First-principles data

Crystal, Symmetry, Case, Functional, Remark, Result
RuSi, "Pm-3m, no. 221", "free-standing 0.48 nm diameter [110] nanowire, 6 atoms per unit cell, composition Ru3Si3, T = 300 K, transport along the wire axis", PBEsol + non-self-consistent spin-orbit coupling on rescaled r2SCAN geometries, "not checked against measurements; gapped, so only thermal carriers conduct and the value is very unsure", G_ball 0.440 G₀; area-normalized ballistic conductance 0.190 ×10¹⁵ S/m²; (G_bal/A)/(G_bal/A)_bulk 0.441; σ/σ_bulk in the constant relaxation time approximation with τ = τ_bulk 0.0913
amorphous In-Ga-Zn-O (In:Ga:Zn = 2:1:1), -, "O atom (bonded to 3 In; to 4 In without the defect; 2.91 Å from the defect) at an O vacancy (charge +2; the missing O was bonded to 2 In and 1 Ga; nearest metals In at 2.3 Å, Ga at 2.4 Å, In at 2.4 Å, In at 2.7 Å and Ga at 3.5 Å)", HSE06 on r2SCAN geometries, such values missed their lab check; a learned potential made the glass; includes a lasting rearrangement of the glass, ¹⁷O C_Q 4.25 MHz